First-principles data

Task: estimate the r2SCAN+D3(BJ) result for C2H6O6 (P21/c) (at 6 GPa) (remark: doubtful).
Answer: hole mass (harmonic mean over directions) 1.488 m_e

Q: What does GAM give for SrSiO3 (Pm-3m) (remark: doubtful)?
A: The hole mass (harmonic mean over directions) is 0.935 m_e.

Task: estimate the r2SCAN+D3(BJ) result for P2S2Se (R-3m).
Answer: hole mass (harmonic mean over directions) 0.409 m_e, shear modulus (Hill average) 24.87 GPa, Young's modulus (Hill average) 63.17 GPa, elastic constant C11 127.1 GPa and elastic constant C12 61.27 GPa

Task: estimate the LDA result for half-Heusler YNiSb (+1.6% biaxial strain in the (001) plane, other dimensions held) (remark: doubtful: the gap is so narrow that the bands may be inverted).
Answer: hole mass (harmonic mean over directions) 0.256 m_e

Task: estimate the r²SCAN result for Cd3Be5S4Se4 (P3m1) (at 8 GPa).
Answer: hole mass (harmonic mean over directions) 0.430 m_e

Q: What does WC give for tetragonal WO3 (P4/ncc) (+1.5% uniaxial strain along [001], other dimensions held) (remark: doubtful)?
A: The hole mass (harmonic mean over directions) is 3.673 m_e.

Task: estimate the GGA-PBEsol result for Y3GaO6 (R3) (remark: doubtful).
Answer: hole mass (harmonic mean over directions) 2.664 m_e

Q: What does LDA give for CsSrBi (P4/nmm) (remark: doubtful)?
A: The hole mass (harmonic mean over directions) is 0.787 m_e.

Q: What does MS2 give for Ga4Al2PSb5 (P3m1) (remark: doubtful: the gap is so narrow that the bands may be inverted)?
A: The hole mass (harmonic mean over directions) is 0.142 m_e.

Q: What does r²SCAN give for In4Al3N7 (R3m) (on the lattice of Sc4Al3N7)?
A: The hole mass (harmonic mean over directions) is 0.678 m_e.

Q: What does r²SCAN give for BaCu2O2 (I41/amd)?
A: The hole mass (harmonic mean over directions) is 0.960 m_e.

Task: estimate the r2SCAN+D3(BJ) result for ScAlTe3 (Cmc21).
Answer: hole mass (harmonic mean over directions) 0.338 m_e